When MgCd4S5 (space group I-4) is calculated with HISS, the band gap calculated with HISS is 3.07 eV and the computed smallest vertical gap relative to the band gap E_g, both from HISS is 0.00 eV.
When orthorhombic CaNd2ZrN4 (space group Fmm2, no. 42) is calculated with r2SCAN, the density is 6.28 g cm⁻³ and the signed distance to the hull of all other phases (positive above) is 63 meV per atom.
When the (0001) face of rhombohedral InSnS3 (space group R-3, no. 148) is calculated with r²SCAN+rVV10, the ionization energy is 6.04 eV.
When kesterite-type Ag2ZnGeS4 (temperature: 900, bands: hse06, carriers: electrons, doping: 19) is calculated with r²SCAN's bands fitted to HSE06's (with spin-orbit coupling), the band gap used in the calculation (HSE06 with spin-orbit coupling) is 2.16 eV.
We ran Boltzmann equation in r²SCAN, with O's mass set to 64 on tetragonal CaCu2O4 (space group I41/a, no. 88) (temperature: 300, mass of: O, mass: 64.0) and found that its relative coherence contribution to the lattice thermal conductivity at 300 K (BTE, r2SCAN, one element's mass changed) is 3.41 %, its relative weight of four-phonon processes in the scattering of heat-conducting phonons at 300 K after changing the mass of one atomic species (r2SCAN Boltzmann transport) is 4.1 %, its κ-weighted median phonon MFP at 300 K with mass substitution on one element (Boltzmann transport, r2SCAN meta-GGA) is 45.0 nm, its r2SCAN phonon thermal conductivity in the a direction at 300 K from Boltzmann transport theory with one element's mass artificially altered is 8.10 W/(m K), its phonon thermal conductivity along the b axis at T = 300 K from r²SCAN Boltzmann transport calculations with the mass of one atomic species modified is 8.10 W/(m K) and its lattice thermal conductivity along the c axis at 300 K (BTE, r2SCAN, one element's mass modified) is 11.82 W/(m K).
We ran r2SCAN on hexagonal Ba2Mg6Si3 (space group P-62m, no. 189) and found that its r2SCAN resistivity of a square wire of width 8 nm at 300 K, including any spin-orbit correction is 74.6 μΩ cm, its τ_Drude (300 K, r2SCAN, SOC-corrected where applicable) is 10.0 fs, its resistivity due to phonon scattering at 77 K, calculated with Ziman's formula is 16.08 μΩ cm, its unscreened plasma frequency (r2SCAN, spin-orbit corrected where applicable) is 2.06 eV, its r2SCAN phonon-limited temperature coefficient of resistivity α at 300 K with any correction for spin-orbit coupling is 0.369 % per K and its ρ_max/ρ_min over directions (r2SCAN, SOC-corrected where applicable) is 3.24.
We ran PBEsol on CsTlPb (space group Cm) and found that its shear modulus is 7 GPa and its modulus of elasticity in tension is 18 GPa.
We ran r2SCAN on tetragonal ZrCuCd2 (space group I4/mmm, no. 139) and found that its density is 8.48 g cm⁻³, its signed distance to the hull of all other phases (positive above) is 4 meV per atom, its crystal binding energy relative to isolated atoms is 3.08 eV per atom and its electronic DOS g(E_F) is 0.43 per eV per atom.